First-principles data

## monoclinic Si₃Ge₅ (space group Pm, No. 6), +2% biaxial strain in the (010) plane, other dimensions held
PET-MAD-S 1.6 (machine-learned potential) results
strain energy: 9.544 meV atom⁻¹
mean biaxial stress (tension positive): 3.356 GPa

## orthorhombic MnFe₂PdB₂ (space group Cmm2, No. 35), +3% biaxial strain in the (100) plane
PET-OMat-S (machine-learned potential) results
strain energy: 16.77 meV atom⁻¹
mean biaxial stress (tension positive): 8.827 GPa

## hexagonal TiMoRu₆ (space group P-6m2, No. 187), -1.6% biaxial strain in the (11-20) plane
PET-MAD-S 1.6 (machine-learned potential) results
strain energy: 6.809 meV atom⁻¹
mean biaxial stress (tension positive): -5.107 GPa

## hexagonal TaNbC₂ (space group P-6m2, No. 187), +3% uniaxial strain along [11-20], other dimensions held
GGA-PBE results
remark: doubtful
strain energy: 10.45 meV atom⁻¹

## tetragonal Fe₇Ni (space group P4/mmm, No. 123), +1.5% shear strain between [110] and [001]
PET-OMat-S (machine-learned potential) results
strain energy: 0.833 meV atom⁻¹
shearing stress (τ): 1.510 GPa

## rhombohedral CdHgSSe (space group R3m, No. 160), -3% biaxial strain in the (0001) plane, other dimensions held
revPBE results
strain energy: 20.32 meV atom⁻¹
mean biaxial stress (tension positive): -4.069 GPa

## orthorhombic Ni₅Al₃ (space group Cmmm, No. 65), -1% biaxial strain in the (001) plane
GGA-PBEsol results
strain energy: 2.281 meV atom⁻¹
mean biaxial stress (tension positive): -3.030 GPa

## AgCuIn2Se2S2 (space group P-4), +1.6% biaxial strain in the (100) plane, other dimensions held
PET-MAD-S 1.6 (machine-learned potential) results
strain energy: 4.652 meV atom⁻¹
mean biaxial stress (tension positive): 1.826 GPa

## monoclinic SiGe₂N₄ (space group P2₁/m, No. 11), +2.25% shear strain between [001] and [010]
PET-MAD-S 1.6 (machine-learned potential) results
strain energy: 1.524 meV atom⁻¹
shearing stress (τ): 1.869 GPa

## Ni, +0.75% biaxial strain in the (111) plane
MEAM (force field) results
strain energy: 1.502 meV atom⁻¹
mean biaxial stress (tension positive): 2.885 GPa

## Sn₃PbS₂Se₂, ultrathin sheet, +4.5% biaxial strain in its plane
GGA-PBE results
strain energy: 23.11 meV atom⁻¹
average in-plane stress (tensile positive): 1.539 N/m

## Ti3Co3GeSi2 (space group P-6), +2.4% uniaxial strain along [1-100]
PET-OMat-S (machine-learned potential) results
strain energy: 4.378 meV atom⁻¹
σ_uniaxial (tensile > 0): 4.568 GPa

## orthorhombic BaSrCuO₃ (space group Imm2, No. 44), +2% biaxial strain in the (001) plane
GGA-PBE results
strain energy: 5.302 meV atom⁻¹
mean biaxial stress (tension positive): 2.613 GPa

## rhombohedral AlBNAs (space group R3m, No. 160), -2.25% biaxial strain in the (0001) plane
CHGNet 0.3.0 (machine-learned potential) results
strain energy: 5.978 meV atom⁻¹
mean biaxial stress (tension positive): -3.301 GPa

## rhombohedral KNbO₃ (space group R3m, No. 160), +1% uniaxial strain along [11-20]
GGA-PBE results
strain energy: 0.087 meV atom⁻¹
σ_uniaxial (tensile > 0): 0.483 GPa

## MgPbO2, sheet, +2% biaxial strain in its plane
GGA-PBEsol results
strain energy: 8.741 meV atom⁻¹
average in-plane stress (tensile positive): 5.487 N/m

## Sc2LuAlO6 (space group P-6m2), +3% uniaxial strain along [0001], other dimensions held
PET-OMat-S (machine-learned potential) results
strain energy: 8.147 meV atom⁻¹
σ_uniaxial (tensile > 0): 6.906 GPa

## orthorhombic KAuS (space group Cmcm, No. 63), -1.6% uniaxial strain along [001]
SevenNet-0 (machine-learned potential) results
remark: doubtful: it relaxed to a cell whose proportions differ from the given one's by over 8%
strain energy: 0.163 meV atom⁻¹
σ_uniaxial (tensile > 0): -0.094 GPa

## orthorhombic Si₃Ge₂Sn (space group Imm2, No. 44), -1.2% biaxial strain in the (001) plane
GFN1-xTB (tight binding) results
strain energy: 2.278 meV atom⁻¹
mean biaxial stress (tension positive): -1.263 GPa

## tetragonal BiOCl (space group P4/nmm, No. 129), -2% uniaxial strain along [001]
MACE-MPA-0+D3(BJ) (machine-learned potential) results
strain energy: 1.023 meV atom⁻¹
σ_uniaxial (tensile > 0): -0.927 GPa

## rhombohedral RbCd₄As₃ (space group R-3m, No. 166), +2% biaxial strain in the (0001) plane, other dimensions held
LDA results
strain energy: 7.650 meV atom⁻¹
mean biaxial stress (tension positive): 2.317 GPa

## orthorhombic Ga₄P₃Sb (space group Amm2, No. 38), +1.5% uniaxial strain along [100]
PET-OMAD-S (machine-learned potential) results
strain energy: 1.443 meV atom⁻¹
σ_uniaxial (tensile > 0): 1.427 GPa

## trigonal GaAlNP (space group P3m1, No. 156), -0.8% biaxial strain in the (0001) plane
GGA-PBE results
strain energy: 1.415 meV atom⁻¹
mean biaxial stress (tension positive): -1.842 GPa

## monoclinic HfZrO₄ (space group P2₁, No. 4), +2.4% biaxial strain in the (001) plane
PET-OMAD-S (machine-learned potential) results
strain energy: 16.89 meV atom⁻¹
mean biaxial stress (tension positive): 10.16 GPa

## trigonal CdZnS₂ (space group P3m1, No. 156), -3.6% uniaxial strain along [0001], other dimensions held
GGA-PBEsol results
strain energy: 12.24 meV atom⁻¹
σ_uniaxial (tensile > 0): -4.747 GPa

## cubic CsPbBr₃, +1.2% uniaxial strain along [110]
CHGNet 0.3.0 (machine-learned potential) results
strain energy: 0.111 meV atom⁻¹
σ_uniaxial (tensile > 0): 0.064 GPa

## monoclinic InGaN₂ (space group Cm, No. 8), +1% uniaxial strain along [001], other dimensions held
GFN1-xTB (tight binding) results
strain energy: 0.626 meV atom⁻¹
σ_uniaxial (tensile > 0): 1.340 GPa

## monoclinic Ag₆GeCrS₈ (space group Pm, No. 6), -1% biaxial strain in the (010) plane
GGA-PBEsol results
strain energy: 1.001 meV atom⁻¹
mean biaxial stress (tension positive): -0.756 GPa

## monoclinic AuGaSSe (space group Cm, No. 8), -1% biaxial strain in the (001) plane
r2SCAN+D3(BJ) results
strain energy: 1.681 meV atom⁻¹
mean biaxial stress (tension positive): -1.158 GPa

## cubic In₄SbAs₃ (space group P-43m, No. 215), +3% biaxial strain in the (001) plane
MACE-MPA-0 (machine-learned potential) results
strain energy: 8.170 meV atom⁻¹
mean biaxial stress (tension positive): 1.383 GPa

## MnCo (space group P4/mmm), -3% biaxial strain in the (110) plane
r²SCAN results
remark: doubtful: it includes the strain energy of another functional's geometry
strain energy: 93.36 meV atom⁻¹

## orthorhombic BaSrZr₂O₆ (space group Amm2, No. 38), -1% biaxial strain in the (001) plane
MACE-MPA-0 (machine-learned potential) results
strain energy: 2.712 meV atom⁻¹
mean biaxial stress (tension positive): -2.917 GPa